- Ta2W2As (Imm2): r²SCAN elastic shear modulus 101 GPa, Young's modulus E 266 GPa
- SnOs2Zr3LaBaS (P4/nmm): r²SCAN elastic shear modulus 44 GPa, Young's modulus E 113 GPa
- AlPaC2 (P3m1): r²SCAN elastic shear modulus 67 GPa, Young's modulus E 176 GPa
- SnSb6 (R-3m): r2SCAN+rVV10 elastic shear modulus 29 GPa, Young's modulus E 75 GPa